| crystal | symmetry | case | theory | migration barrier for interstitial Cu along the easiest path, by HSE06 [eV] |
|---|---|---|---|---|
| corundum-type Ta₂Mg₄O₉ | P3̄c1 | ion: Cu, by: interstitial, directions: 1 | HSE06 (on a learned potential's structures, which DFT didn't relax again where its forces were small, with any size correction from that potential's own relaxations, and in HSE06's lattice) | 0.62 |
| RhAlO₃ | R3̄ | ion: Cu, by: interstitial, directions: 1 | a search for hops corrected in HSE06 (with a learned potential, which alone relaxed some or all structures) | 2.37 |
| Ti₂YO₅F | Pnma | ion: Cu, by: interstitial, directions: 1 | HSE06 (on a learned potential's structures, which DFT didn't relax again where its forces were small, with any size correction from that potential's own relaxations, and in HSE06's lattice) | 1.94 |
| Ca2Sb2O7 | Fd-3m | ion: Cu, by: interstitial, directions: 1 | HSE06 (on a learned potential's structures, which DFT didn't relax again where its forces were small, with any size correction from that potential's own relaxations, and in HSEsol's lattice) | 2.44 |